crystal  symmetry  system  method  remark  result
m-hafnium oxide  -  Y at the Hf position adjacent to N at the O position, charge +3, spin 1/2, on the O site with 3 Hf at a mean 2.08 Å, about C1 symmetry, nucleus: Y with 6 O at 2.11 to 2.30 Å and 1 N at 2.95 Å, part of the defect, 2.95 Å from the atom with the most spin  DD-PBE0 on HSE06 geometries  the isotropic part lacks core polarization  isotropic hyperfine constant a of yttrium-89 0.81 MHz; anisotropic ⁸⁹Y hyperfine parameter b (A∥ = a + 2b) -0.13 MHz
MgZnSe2  P-4m2  C on Zn's site, an ordered alloy  r2SCAN+rVV10  the spin is unsure  local magnetic moment on the C atom in charge state -1, within its PAW sphere 0.42 μB; local magnetic moment on the C atom in charge state -2, within its PAW sphere 0.79 μB
bare AlN(10-10)  -  band of the umbrella of CH3 bonded to N (mixed with the antisymmetric deformation of CH3 bonded to N; 7 modes per cell) at the reacting site after the step Hf(NMe2)4 → Hf(NMe2)3* + NMe2*, 0.9 nm² cell  r2SCAN+rVV10  not checked against measurements; the product may have lower forms  I$_{IR}$ per cell (E ⊥ surface) 2.6 km/mol
polar orthorhombic Hf$_{0.5}$Zr$_{0.5}$O$_{2}$ (space group 29) with cation-site Sr at 6.25% and compensating O vacancies on 3.12% of the O sublattice  -  (001) film at -2% biaxial strain, one quasi-random Hf15Zr15Sr2O62 cell, lowest unconstrained path found for polarization reversal in 32 formula units  PBEsol  not checked against measurements; the path passes a structure below both polar states  polarization switching barrier 12.4 meV per formula unit
amorphous oxide with a metal composition of In:Ga:Zn = 1:4:1  -  Ga atom (bonded to 4 O; 2.40 Å from the defect) at an O vacancy holding two H (charge 0; as two H on metals; the missing O was bonded to 1 In, 1 Ga and 1 Zn; nearest metals Ga at 1.7 Å, Zn at 2.1 Å, In at 2.3 Å, Ga at 3.3 Å and Ga at 3.7 Å)  r2SCAN  not checked against measurements; a learned potential made the glass; with the core hole its sign may differ  initial-state Ga 1s core-level binding energy shift relative to the Ga average in the defect-free film 0.07 eV; ΔE$_{B}$(Ga 1s, initial state) with respect to the same site in the defect-free cell 0.10 eV
HfZrO4  Pc  Y on Hf's site next to Y on Zr's site, polar orthorhombic phase, Hf and Zr in alternate (001) planes, charge -1, spin 1/2, about C1 symmetry, nucleus: Hf with 7 O at 2.05 to 2.21 Å, 2.16 Å from the atom with the most spin  PBEsol on HSE06 geometries  this charge is never the stable one  net spin within the atom's Voronoi cell -0.011 electrons
Ge  Fd-3m  Fe on Ge's site at the perfect screw dislocation, Burgers vector 1/2⟨110⟩, line along ⟨110⟩, core structure: glide set, reconstructed with a double period, one defect per 16.1 Å of line  HSE06 on r2SCAN geometries  the same calculation in r2SCAN missed its lab check in Si; an electronic state is unsure  E$_{b}$ to the dislocation (q = -1, E$_{b}$ > 0 attractive) 0.89 eV; E$_{b}$ to the dislocation (q = 0, E$_{b}$ > 0 attractive) 1.05 eV
OH-terminated α-cristobalite SiO$_{2}$(101) with 4.9 OH nm⁻² as single silanols  -  reaction O-Si(NCO)3* + H2O → O-Si(NCO)2(OH)* + HNCO (co-reactant's ligand exchange; following O-H* + Si(NCO)4 → O-Si(NCO)3* + HNCO; the grafted Si is bonded to one O of the surface), 1.63 nm² cell  HSE06-D3(BJ)//r2SCAN+rVV10  not checked against measurements  adsorption energy E$_{ads}$ of the reactant (negative = exothermic) -0.74 eV; ΔE from infinitely separated reactants to infinitely separated products -0.23 eV; ΔE$_{rxn}$ (separated reactants → separated products, best site found) -0.34 eV; ΔE (separated reactants → adsorbed products, before desorption) -0.72 eV; gaseous product desorption energy 0.50 eV
GaN(10-10), with one NH2 on each top Ga and one H on each top N  -  surface N atom (bonded to 3 H and Ga; donating an H bond to N, donating an H bond to O; 0.1 Å above the adsorbate-free surface's top heavy atom) beside reacted acetylacetone (enol) (split into C5H7O2 (with no bond to the surface) and H (on N)), coverage 1.01 per nm²  r2SCAN ΔSCF on r2SCAN+rVV10 geometries  its lab check passed, but had no case like this; other products may be lower  E$_{B}$(N 1s) (adsorbate-free surface E$_{vac}$ = 0, calibrated to one experimental line) 404.09 eV; ΔE$_{B}$(N 1s) relative to the substrate line 3.02 eV; initial-state N 1s chemical shift referenced to the substrate signal 1.34 eV; ΔBE_final(N 1s) vs. substrate peak 1.68 eV
a shorted capacitor of polar (Pca21) HfO2 (001) between Ti-ended TiN(111) electrodes  -  8 cation planes thick, rock-salt TiN strained to fit the film, abrupt single-domain model, polarization counted from cubic fluorite, with 1 O removed for each outermost cation at its top interface, polarized away from the top interface  TASK on r2SCAN+rVV10 geometries  the same calculation in HSE06 missed its lab check  n-type Schottky barrier with polarisation pointing away from the interface 1.78 eV; Φ$_{n}$ (P pointing toward the interface) 1.69 eV; hole injection barrier at the electrode from which the polarization points away 4.06 eV; p-type Schottky barrier with polarisation pointing towards the interface 4.15 eV
Ge-Ge bond-breaking attack of NH$_{2}$O⁻(aq) on the Ge(OH)$_{3}$-GeH$_{3}$ cluster model of germanium  -  3 further explicit waters, etchant at 1 mol/L, associative path  LC-ωPBE-D3(BJ)/SMD//B3LYP-D4  this method missed its lab check  Gibbs energy change ΔG for forming the prereaction complex from the separated reactants at 25 °C -5.5 kJ mol⁻¹; Gibbs energy of activation Δ‡G for TS1 measured from the isolated reactants (formation of the Ge-O bond, 25 °C) 20.4 kJ mol⁻¹; Gibbs free energy at 25 °C of adduct intermediate Int1 referenced to the infinitely separated reactants 2.6 kJ mol⁻¹; G(TS2) − G(separated reactants) for the Ge–Ge bond-breaking step at 25 °C 91.8 kJ mol⁻¹; relative Gibbs energy ΔG of INT2 (bond cleaved, incoming group bound to the central atom, 25 °C, separated reactants as zero) 75.3 kJ mol⁻¹; G$_{rel}$ of the 3rd TS (H transfer, T = 25 °C, zero at separated reactants) 88.8 kJ mol⁻¹
one Ar atom on free-standing graphene with a trivacancy  -  -  HSE06-D3(BJ) on r2SCAN+rVV10 geometries  r2SCAN+rVV10 missed its lab check on the few such cases measured  E$_{ad}$ at the equilibrium physisorption distance (negative means bound) -0.103 eV
4H-silicon carbide  P6$_{3}$mc  vanadium at the Si position adjacent to Si on the C site, 4H polytype, charge +2, spin 1/2, on the hexagonal site of C and the hexagonal site of Si, about Cs symmetry  DD-PBE0 on HSE06 geometries  -  total spin population on the C atoms 0.11 electrons; total spin population on the Si atoms 0.06 electrons; total spin population on the V atoms 0.83 electrons
monoclinic ZrO2  P21/c  Bi on Zr's site, charge 0, spin 1/2, about C1 symmetry, nucleus: O with 3 Zr at 2.16 to 2.24 Å and 1 Bi at 2.27 Å, 2.27 Å from the atom with the most spin  DD-PBE0 on HSE06 geometries  this charge is never the stable one  ¹⁷O isotropic hyperfine coupling constant -55.3 MHz; axial component of the ¹⁷O hyperfine tensor, (A∥ − A$_{iso}$)/2 -22.6 MHz; ¹⁷O C$_{Q}$ -2.50 MHz; net spin within the atom's Voronoi cell 0.137 electrons
Al vacancy near the interface of pseudomorphic Al$_{0.5}$Ga$_{0.5}$N on GaN(0001)  -  3.5 Å into the Al0.5Ga0.5N from interface 2, the N face, (000-1), of GaN against Al0.5Ga0.5N, at a site bonded to 4 N, Fermi level at the VBM of GaN, against fcc Al  HSE06  one site in one model; a broken-symmetry spin state; a hybrid's energy for a metal is a doubtful reference; not checked against measurements  defect formation energy in charge state +1 9.13 eV
gaseous Zr(SiMe3)Cl3  -  name: trichloro(trimethylsilyl)zirconium  G0W0@ωB97X-D3(BJ)//ωB97X-D3(BJ)  not checked against measurements  BE of occupied level 13 (levels counted from the highest, degeneracies grouped) 24.5 eV; BE of occupied level 14 (levels counted from the highest, degeneracies grouped) 38.0 eV
Al$_{2}$O$_{3}$/Al$_{0.25}$Ga$_{0.75}$N(0001) interface  -  O atom (bonded to 3 Al at 1.74 to 1.84 Å; 3.3 Å from the defect's centre; 1.4 Å into the amorphous Al2O3 from the interface at the N face (000-1) of Al0.25Ga0.75N) at an N dangling bond (backed by two Ga and one Al) with O in place of the N (charge 0; 1.2 Å into the Al0.25Ga0.75N from the interface at the N face (000-1) of Al0.25Ga0.75N) in a stack  PBEsol ΔSCF on HSE06 geometries  atoms' shifts narrowly missed their lab check; one small model of the interface; the glass has partly ordered  O 1s core-level shift relative to the same atom in the defect-free structure -0.07 eV; O 1s core-level shift in the initial-state approximation, with respect to the same atom in the absence of the defect -0.12 eV; final-state relaxation contribution to the O 1s BE shift vs. the same atom with no defect 0.05 eV
O vacancy near the interface in ZrO$_{2}$/SiO$_{2}$/Si(001)  -  3.7 Å into the amorphous ZrO2 from interface 3, the second interface of SiO2 with ZrO2, at a site bonded to 3 Zr  HSE06  one site in one model; a metastable level; this method missed its lab check  trap energy E$_{T}$ − E$_{V}$ for the +1/0 transition, referenced to the Si valence band 0.57 eV; (+1/0) charge transition level below the CBM of Si 0.55 eV; (+1/0) charge transition level above the VBM of amorphous ZrO$_{2}$ 3.81 eV; E$_{c}$ − E(+1/0), amorphous ZrO$_{2}$ 1.25 eV; (+1/0) charge transition level above the VBM of amorphous SiO$_{2}$ 4.42 eV; E$_{c}$ − E(+1/0), amorphous SiO$_{2}$ 3.05 eV
O vacancy in amorphous Ga–Zn–O with a cation ratio Ga:Zn of 5:1  -  -  r2SCAN  a learned potential made the glass; not checked against measurements  site-to-site spread (SD) of the lowest single-jump vacancy barrier, q = +2 0.35 eV
gas-phase dissociation Hf(NMe2)3(NSi2H6)⁺ (rearranged) → Hf(NMe2)3 + NSi2H6⁺ (rearranged)  -  -  ωB97M-V//ωB97X-D3(BJ)  not checked against measurements  energy of dissociation at 0 K 3.77 eV
Al(C2H5)2 adsorbed on Al/Cu-terminated η2-CuAl(001) (axes b < c < a)  -  -  rev-vdW-DF2  -  ΔΦ (after minus before adsorption) at one adsorbate per 1.23 nm² -0.16 eV; wavenumber of the stiffest harmonic adsorbate mode 3001 cm^-1
pristine (111) facet of Rh  -  ordered monolayer of the carboxylic acid C12H22O2 (R-COOH → RCOO* + ½ H2, R = undec-10-enyl), 4.6 molecules per nm², 2 per cell  r2SCAN+rVV10 on rev-vdW-DF2 geometries  this kind of calculation missed its lab check; such changes were mostly too negative  ΔΦ -1.23 eV
Sc migration along the Ti-terminated Rh(111)/TiN(111) coincidence interface  -  matched at 16:13 surface cells, rotated by 13.9°, TiN strained by -0.4% and -0.4%  r2SCAN  this method missed its lab check; an idealized interface  ΔE$_{sub}$ of Sc relative to the most stable Sc state there 0.00 eV
a bilayer of GaSe-type Ga2SSe (Se-Ga-Ga-S from the bottom) on GaS in AbbA CaaC stacking  -  sites lettered from the bottom, anions in capitals, strained to a common lattice  r2SCAN+rVV10  not checked against measurements  computed bandgap energy 2.20 eV
the aqueous cleavage of the W-O bond of WO2(OH)-OWO2OH (a cluster model of WO3) by H2O2 (keeping its O-O bond)  -  3 further explicit waters, etchant at 1 mol/L, a path on which the metal first binds the new group  ωB97M-V/C-PCM//B3LYP-D4  this method missed its lab check; includes the metal's uptake of water; the metal may hold too few waters; forms with a further bridge, which can be much lower, were left out  free energy of intermediate 3 with respect to the isolated reactants at 25 °C (bond not yet cleaved, metal bearing a new group other than water) -96.3 kJ mol⁻¹; Gibbs free energy of the fourth transition state (H transfer) relative to the separated reactants at 25 °C -17.4 kJ mol⁻¹; G(INT4) − G(separated reactants), bond intact, new non-aqua group on the metal, 25 °C -71.9 kJ mol⁻¹; Gibbs energy at 25 °C of the fifth transition state, in which the tungsten–oxygen bond breaks, measured from the separate reactants -35.2 kJ mol⁻¹; product-complex free energy at 25 °C, referenced to the free reactants -38.2 kJ mol⁻¹
CH$_{3}$ on Ru(10$\bar{1}$5) precovered with 1.8 ethylbenzene molecules per nm²  -  1.69 nm² cell, PhEt: ethylbenzene  RPBE//rev-vdW-DF2  the same calculation in rev-vdW-DF2 missed its lab check on clean surfaces; the clean surface's cell may differ in width  adsorption energy difference from the bare surface (positive if weaker) 0.40 eV
amorphous Ga$_{2}$O$_{3}$ (a-Ga$_{2}$O$_{3}$)  -  O atom (bonded to 3 Ga at 1.82 to 2.00 Å) (the higher in coupling of 2 such), defect-free, quenched sample 7  r2SCAN with semicore states  such values missed their lab check; a learned potential made the glass  ¹⁷O QCC (C_Q) 6.62 MHz
Si$_{0.5}$Ge$_{0.5}$(100)-2×1 passivated with one hydrogen atom per dimer atom  -  recoil ejection of H from the surface, kick 25° from the outward normal at a random open azimuth to the H atom, which has 1 H-Ge bond to the surface and is outermost, 1.22 nm² cell at 0 K, one trajectory after a recoil of 3.461 eV  r2SCAN molecular dynamics  -  kinetic energy of the hydrogen atom's motion normal to the surface at 2.61 fs into the trajectory 1.78 eV; kinetic energy of the hydrogen atom's motion normal to the surface at 5.59 fs into the trajectory 0.75 eV; kinetic energy of the hydrogen atom's motion normal to the surface at 11.47 fs into the trajectory 0.30 eV
Cu  Fm-3m  solute Pd on the (111) surface, unreconstructed, with the B step (close-packed, with a triangular microfacet), on the vicinal (332) surface with terraces 11.7 Å wide, one Pd per 7.6 Å of step, with Pd in place of a top-layer Cu atom at the step's foot  PBEsol  -  height relative to the unrelaxed step edge -2.00 Å; Δx from the unrelaxed step edge (+x towards the lower terrace) 0.81 Å; nearest Pd–Cu separation 2.51 Å
Ag(111) surface carrying 3.5 adsorbed bromine atoms per nm², with no termination before adsorption  -  0.86 nm² cell  r2SCAN+rVV10  -  n$_{bb}$,broken per simulation cell 0
gaseous Mg(OH)(hfac)  -  name: (hexafluoroacetylacetonato)(hydroxo)magnesium  G0W0@ωB97X-D3(BJ)//ωB97X-D3(BJ)  not checked against measurements  BE of occupied level 8 (levels counted from the highest, degeneracies grouped) 15.8 eV; BE of occupied level 9 (levels counted from the highest, degeneracies grouped) 16.0 eV; BE of occupied level 10 (levels counted from the highest, degeneracies grouped) 16.4 eV; BE of occupied level 11 (levels counted from the highest, degeneracies grouped) 16.4 eV; BE of occupied level 12 (levels counted from the highest, degeneracies grouped) 17.2 eV; BE of occupied level 13 (levels counted from the highest, degeneracies grouped) 17.3 eV
rearranged form of amorphous Al2O3 with OH, after adsorbing 1.8 HF per nm²  -  removal of one surface atom as H2O(g), 1.11 nm² cell  HSE06//r2SCAN+rVV10  not checked against measurements; a rebuilt layer, which a real surface needn't reach; an upper bound; one patch of a glass that a learned potential made  energy required for removal at the least strongly held site found, any ligands being taken from the surface 0.84 eV